compound & space group & case & theory & result \\
\hline
Bi₃InS₆ (010) & P2₁/m, no. 11 & film 6.0 angstroms in thickness & hybrid DFT (HSE06) & calculated bandgap energy 2.0 eV \\
HfPd2Cu & P4/mmm & (110) surface, 7.1 Å film & DFT (r2SCAN) & average nearest-neighbor distance 2.657 Å; film thickness (nucleus to nucleus) 4.753 Å; separation of the closest pair of atoms 2.605 Å \\